First-principles data

We ran r2SCAN on HgNaCsS$_{2}$ (No. 119) (remark: doubtful) and found that its mean electronic dielectric constant ε$_{∞}$ is 5.144 and its zero-frequency electronic refractive index (directional average) is 2.268.
We ran MACE-MPA-0+D3(BJ) (machine-learned potential) on rhombohedral Sb2Te3 (R-3m) (+3.6% shear strain between [11-20] and [0001]) and found that its strain-induced change in total energy is 3.329 meV/atom and its shearing stress (τ) is 0.939 GPa.
When ordered Na$_{1.5}$Li$_{0.5}$Se (No. 115) is calculated with r2SCAN0, the theoretical energy gap is 4.25 eV.
When CaC$_{2}$N$_{2}$Se$_{2}$ (No. 15) (+3.6% [010] uniaxial strain) is calculated with HSE06, the theoretical energy gap is 4.02 eV.
When Be$_{4}$HgS$_{5}$ (No. 119) (-3% [110] uniaxial strain) is calculated with PBEsol, the volume per atom is 15.8 Å³ per atom.
When AuNa$_{3}$O (No. 221) is calculated with PBEsol, the lowest zone-center optical phonon frequency (negative if imaginary) is 81.43 cm⁻¹ and the refractive index difference n$_{e}$ − n$_{o}$ is 0.000.
We ran HISS on AuNi$_{2}$Y$_{3}$ (No. 123) and found that its DOS near E$_{F}$ (about ±0.2 eV) is 0.509 states/eV per atom.
When Zn$_{4}$Hg$_{2}$S$_{5}$Se (No. 160) (under biaxial strain of +2% in the (0001) plane) is calculated with HSE06, the volume per atom is 23.0 Å³ per atom.